DFT results

crystal, space group, functional, mean linear thermal expansion coefficient at 300 K from r2SCAN [×10⁻⁶ K⁻¹], "mean α_L (r²SCAN, 300–1000 K) [×10⁻⁶ K⁻¹]", average Grüneisen parameter at 300 K (r2SCAN), "α_V B_T (300 K, r²SCAN) [MPa/K]", experimental value
Pm₃Pd₂₀P₆, Fm-3m, "r2SCAN, quasi-harmonic to first order", 14.1, 14.7, 2.68, 6.66, -
wurtzite zinc oxide, -, "r2SCAN, quasi-harmonic to first order", 4.1, 5.7, 0.65, 1.81, "linear thermal expansion coefficient 4 10⁻⁶/K (average coefficient), Grüneisen parameter 0.66 (298 K)"